First-principles data

monoclinic HfO₂, S_O-Y_Hf complex, charge -1, on the O site with 3 Hf at 2.04 to 2.14 Å, atom: S with 4 Hf at 2.38 to 3.17 Å, 8 O at 2.66 to 2.99 Å and 1 Y at 2.67 Å, part of the defect; PBEsol ΔSCF on r2SCAN geometries (remark: such values missed their lab check, which had only other elements); S 2p core-level shift with respect to S_O in the 0 charge state -0.31 eV
alpha-quartz SiO₂ [#154], Al_Si-S_O complex, charge +3, atom: S with 2 O at 1.60 to 1.78 Å, part of the defect; HSE06 ΔSCF on r2SCAN geometries (remark: such values missed their lab check, which had only other elements); S 2p core-level shift with respect to S_O in the 0 charge state 6.89 eV
zinc-blende ZnS [#216], P_S center, charge +3, atom: S with 1 P at 2.17 Å and 3 Zn at 2.31 to 2.53 Å, 2.2 Å from the defect; r2SCAN ΔSCF (remark: such values missed their lab check, which had only other elements); S 2p BE shift vs. pristine crystal 2.07 eV; initial-state term of ΔEB(S 2p) (defective minus perfect crystal) 2.22 eV; ΔEB(S 2p) due to final-state effects (vs. the pristine host) -0.15 eV